Within r2SCAN, Tl2ReF7 (thallium rhenium fluoride) (C2/c) is found to have a μ_0M_s of 0.14 T.

La3Zn4Al2 intermetallic (C2/m) was studied in r2SCAN, where its μ_0M_s equals 0.074 T and its Fermi-level spin polarization equals 45 %.

Within r²SCAN+rVV10, Rb2KEuCl6 (R-3m) is found to have a μ_0M_s of 0.20 T.

Within r2SCAN, Ba8SrAu4 intermetallic (C2/m) is found to have a μ_0M_s of 0.009 T and a Fermi-level spin polarization of 8 %.

Within r²SCAN+rVV10, NaPuSn2Br8 (P-1) is found to have a μ_0M_s of 0.14 T.

Within r²SCAN+U, Cs2RbPuBr6 (cesium rubidium plutonium bromide) (P21/c) is found to have a μ_0M_s of 0.13 T.

Within r²SCAN+U+rVV10, TlCuMnCl6 (thallium copper manganese chloride) (C2) is found to have a μ_0M_s of 0.25 T.

KYbMo2O8 (potassium ytterbium molybdenum oxide) (Pbcn) was studied in r2SCAN, where its μ_0M_s equals 0.064 T.